{"compound": "Rb2BeO2", "space_group": "I4/mmm", "method": "r2SCAN meta-GGA", "lowest q = 0 optical phonon frequency ν_opt (minus sign if imaginary) [cm⁻¹]": 58.14}
{"compound": "NaKSeO4", "space_group": "I-4", "method": "HSE06 hybrid DFT", "computed E_gap [eV]": 5.85}
{"compound": "SrPtTeO6", "space_group": "P312", "method": "r²SCAN+D3(BJ)", "remark": "without LO-TO splitting", "top zone-centre optical mode [cm⁻¹]": 682}
{"compound": "Ta2VC", "space_group": "P6_3/mmc", "method": "WC", "density of states N(E) averaged over approximately E_F ± 0.2 eV [states/eV per atom]": 1.077}